A Cl atom (in Cl2Ti; bonded to Ti; one of 2 alike) of the adsorbed product of the step O-H* + O-TiCl3* → (O)2TiCl2* + HCl (earlier: TiCl4 binds at O-H and loses Cl as HCl) on hydroxylated α-Al₂O₃(0001) surface with 15.3 bridging OH groups per nm² (coverage 0.73 per nm²) was studied in PBEsol ΔSCF on r2SCAN+rVV10 geometries (remark: its lab check passed, but had no case like this; the product may have lower forms), where its binding energy Eb of the chlorine 2p3/2 level with respect to the vacuum level of the surface without adsorbates (calibrated to one measured line) equals 202.35 eV.

A Cl atom (bonded to Si of the surface) of reacted HfCl4 (split into Cl3Hf (on O) and Cl (on Si)) on amorphous SiO₂ bearing 4.1 silicon-bound CH₃ groups per square nanometer (coverage 0.69 per nm²) was studied in HSE06 ΔSCF on r2SCAN+rVV10 geometries (remark: its lab check passed, but had no case like this; one small patch, and a learned potential made the glass; other products may be lower), where its binding energy Eb of the chlorine 2p3/2 level with respect to the vacuum level of the surface without adsorbates (calibrated to one measured line) equals 204.69 eV.

A Cl atom (bonded to 3 Ru of the surface) of adsorbed atomic Cl on H_fcc/Ru(0001) at θ_H = 1 (coverage 0.99 per nm²) was studied in RPBE ΔSCF on r2SCAN+rVV10 geometries, where its EB(Cl 2p3/2) (EF = 0, calibrated to one experimental line) equals 198.46 eV.

Within r2SCAN ΔSCF on r2SCAN+rVV10 geometries, a Cl atom (bonded to 2 Hf of the surface) of reacted BCl3 (split into BCl2 (on Hf and O) and Cl (on Hf)) on bare monoclinic HfO2(001) (coverage 0.95 per nm²) (remark: its lab check passed, but had no case like this; the surface is metastable, as it has a lower form; other products may be lower) is found to have a binding energy Eb of the chlorine 2p3/2 level with respect to the vacuum level of the surface without adsorbates (calibrated to one measured line) of 204.18 eV.

Within PBEsol ΔSCF on r2SCAN+rVV10 geometries, a Cl atom (bonded to Si of the surface; Cl-surface Si 2.07 Å) of reacted Cl2 (split into 2 × Cl (on Si)) on Si(100)-(2×1):Cl with Cl–Si–Si–Cl dimers (coverage 0.85 per nm²) (remark: other products may be lower) is found to have a binding energy Eb of the chlorine 2p3/2 level with respect to the vacuum level of the surface without adsorbates (calibrated to one measured line) of 204.84 eV.

A Cl atom (bonded to 3 Mo of the surface; one of 2 alike) of the adsorbed product of the step TiCl3* → TiCl2* + Cl* (earlier: TiCl4 dissociates at its bond to Cl) on bare Mo(110) (coverage 0.89 per nm²) was studied in r2SCAN ΔSCF on r2SCAN+rVV10 geometries (remark: its lab check passed, but had no case like this; the product may have lower forms), where its EB(Cl 2p3/2) (EF = 0, calibrated to one experimental line) equals 199.36 eV.

Within HSE06 ΔSCF on r2SCAN+rVV10 geometries, a Cl atom (in ClMoO2; bonded to Mo) of reacted MoO2Cl2 (split into ClMoO2 (on O) and Cl (on Ga)) on amorphous InGaZnO4 with 6.9 OH per nm² (coverage 0.86 per nm²) (remark: its lab check passed, but had no case like this; one small patch, and a learned potential made the glass; the surface is metastable, as it has a lower form; other products may be lower) is found to have a binding energy Eb of the chlorine 2p3/2 level with respect to the vacuum level of the surface without adsorbates (calibrated to one measured line) of 204.62 eV.